Calculated properties

With PBE+D3(BJ), we obtain for In2PBr [Pmn2_1, #31] (-1.5% uniaxial strain along [100]) an atomic volume of 29.4 Å^3/atom.

With r2SCAN meta-GGA, we obtain for MgZnHgTe3 [Imm2] (+1% biaxial strain in the (001) plane) an atomic volume of 32.8 Å^3/atom.